First-principles data

[ωB97X-D3(BJ)] gaseous AsMe2(NHtBu), name: (tert-butylamino)dimethylarsine: Hirshfeld charge of the arsenic atom = 0.22 e, least positive q_Hirshfeld on one Me ligand = -0.07 e, highest Hirshfeld charge on any one methyl ligand = -0.05 e, Hirshfeld population charge on the tert-butylamido ligand = -0.11 e